Within r2SCAN on r2SCAN+rVV10 geometries, a surface Ti atom (bonded to 5 O, and to Cl of the adsorbate; 0.8 Å below the adsorbate-free surface's top heavy atom; one of 2 alike) beside intact adsorbed SiHCl3 on clean anatase-TiO₂(101) slab (coverage 0.86 per nm²) (remark: at best metastable, as a reacted form is lower) is found to have a ground-state QTAIM charge of Ti of 2.26 e and a final-state partial charge on Ti from Bader analysis, including the charge of the core hole of 2.06 e.